With r²SCAN+rVV10, we obtain for B-Ta2O5 a mass density of 8.87 g/cc, an E_compound − E_competing phases of -132 meV/atom and a crystal binding energy relative to isolated atoms of 7.55 eV per atom. Experimentally, Ta2O5 (L (β), orthorhombic, P21212) has a density of 8.31 g/cm³ (11-fold superstructure cell, X-ray density). Experimentally, Ta2O5 (rhombic) has a cohesive energy of 7.1745 eV per atom (0 K).